{"compound": "amorphous 2:3:1 indium-gallium-zinc oxide", "system": "O atom (bonded to 1 In and 3 Ga; 2.46 Å from the defect) at interstitial H (charge +1; as a hydroxyl; nearest metals Ga at 2.4 Å, Ga at 2.5 Å, Ga at 2.8 Å, Ga at 2.8 Å and In at 3.2 Å)", "method": "r2SCAN", "remark": "such values missed their lab check; a learned potential made the glass", "NQCC C_Q for ¹⁷O [MHz]": 2.38, "quadrupolar asymmetry": 0.64}
{"compound": "clean Ru(0001)", "system": "reaction Hf(NO3)4 → HfN4O12* (with its ring open) at a full inhibitor layer of butanethiol (bound by BuSH → C4H9S* + ½ H2; 5.7 per nm²), 1.57 nm² supercell", "method": "rev-vdW-DF2//r²SCAN+rVV10", "remark": "not checked against measurements; an unconfirmed saddle; the inhibitors move aside, over an unknown barrier", "energy of the transition state with respect to the separated reactants [eV]": 2.28}
{"compound": "CH3C(CH2)OH_ads on rhodium (211)", "method": "r²SCAN+rVV10//rev-vdW-DF2", "remark": "the same calculation in rev-vdW-DF2 missed its lab check on binding energies; the slab's lower magnetic state isn't used", "harmonic Gibbs free energy of adsorption at 10 Pa and 200 °C [eV]": -0.77, "harmonic Gibbs free energy of adsorption at 10 Pa and 300 °C [eV]": -0.50, "harmonic Gibbs free energy of adsorption at 10 Pa and 400 °C [eV]": -0.24}
{"compound": "gaseous CF3O", "system": "name: trifluoromethoxy radical", "method": "CCSD(T)//ωB97X-D3(BJ)", "remark": "not checked against measurements; DFT may falsely share the charge between the ion's pieces", "adiabatic ionization energy (the cation is much stretched) [eV]": 12.82}
{"compound": "single Mo impurity atom in H-free SiOC glass with 9% C", "system": "in the +3 charge state, mean over the most stable site of each cell", "method": "r2SCAN", "remark": "this method missed its lab check; the glass is a bond-switching model", "nearest-neighbor distance of Mo [angstrom]": 2.07}
{"compound": "initially bare W(110), then modified (added O: 3.5 per nm²)", "system": "recoil ejection of O from the surface, kick along the outward normal to the O atom, which has 3 O-W bonds to the surface and is outermost, 0.85 nm² cell at 0 K", "method": "r2SCAN", "remark": "this method missed its lab check on differences between elements' cohesive energies", "single-point removal energy of neutral O with no geometry optimization [eV]": 7.49}
{"compound": "bare TiN(100)", "system": "surface Ti atom (bonded to 5 N, and to Xe of the adsorbate; 0.1 Å below the adsorbate-free surface's top heavy atom) beside reacted XeF2 (split into Xe (on Ti) and 2 × F (on Ti)), coverage 0.86 per nm²", "method": "r²SCAN ΔSCF on r²SCAN+rVV10 geometries", "remark": "its lab check passed, but had no case like this; other products may be lower", "EB(Ti 2p3/2) − EB(substrate Ti 2p3/2) [eV]": 0.08, "Ti 2p3/2 core-level shift excluding final-state screening, relative to the same line of the substrate [eV]": 0.13, "Ti 2p3/2 final-state shift vs. the substrate line [eV]": -0.05}
{"compound": "gas-phase reaction W(NMe2)6 + NH3 → W(NH2)(NMe2)5 + HNMe2", "method": "ωB97M(2)//PBE0-D3(BJ)", "remark": "not checked against measurements", "molar enthalpy of reaction, Δ_rH_m, at 298 K [kJ/mol]": 24.7}